Calculated properties

Formula; Symmetry; System; Functional; Remark; Surface energy [J m⁻²]
cubic Ta6NiOs; Pm-3; (210) surface, NSP calculation; DFT (r2SCAN); -; 3.07
orthorhombic AlSi4C4N; Cmc2_1; (170) surface; DFT (r2SCAN); -; 2.67
tetragonal Ag6GeO4(SO4); I4_1/amd; (112) surface; DFT (r2SCAN); -; 0.54
hexagonal Zr2CO; P6_3/mmc; (10-10) surface; DFT (r2SCAN); -; 1.89
Ba3O2(O2); P63mc; (0001) surface; DFT (r2SCAN); may be polar; 0.48
monoclinic NaBeAlTe3; Cc; (110) surface; r2SCAN+rVV10; -; 0.38
PbY8Ta3O21; C2; (20-1) surface; DFT (r2SCAN); -; 1.20
TlBiS2; P63/mmc; (0001) surface; DFT (r2SCAN); -; 0.18
MgCdSe2; P-4m2; (112) surface; r2SCAN+rVV10; -; 0.56
hexagonal Ca6RuPd2; P-62m; (11-20) surface; DFT (r2SCAN); -; 0.62
rhombohedral BaMgNi3O8; R-3m; (0001) surface, NSP calculation; r2SCAN+U; -; 0.81
FeSiAsP; Pnma; (011) surface, no spin; DFT (r2SCAN); -; 1.26